PBEsol+DMFT predicts that rhombohedral O8 Pd4 Zn1 [R-3m] has a highest long-lived on-site d-electron moment in the paramagnetic (PM) phase of 1.654 μ_B and a largest unscreened (instantaneous) d-shell local moment of 1.743 μ_B.

PBEsol+DMFT predicts that V2WMoS8 [Imm2] has a highest long-lived on-site d-electron moment in the paramagnetic (PM) phase of 0.470 μ_B, a largest unscreened (instantaneous) d-shell local moment of 1.811 μ_B and a ratio of the quasiparticle effective mass to the band mass of 1.457.

PBEsol+DMFT gives rhombohedral Au1 V1 [R-3m] a highest long-lived on-site d-electron moment in the paramagnetic (PM) phase of 0.963 μ_B, a largest unscreened (instantaneous) d-shell local moment of 2.253 μ_B and a ratio of the quasiparticle effective mass to the band mass of 1.863.

PBEsol+DMFT predicts that tetragonal Ag2 Co1 Sc3 [P4/mmm] (+2.25% equibiaxial strain in (001), other strain components zero) has a highest long-lived on-site d-electron moment in the paramagnetic (PM) phase of 0.391 μ_B, a largest unscreened (instantaneous) d-shell local moment of 1.474 μ_B and a ratio of the quasiparticle effective mass to the band mass of 1.240.